Simulation summary

r²SCAN, from the optical spectrum run on Mo3Tc (Fm-3m), wavelength: 633, thickness: 10 finished: Drude plasma frequency = 7.98 eV
DFT (r2SCAN) run on YMg₃Al₅Si₃N₁₂ (P1) finished: formation energy per atom = -1.49 eV per atom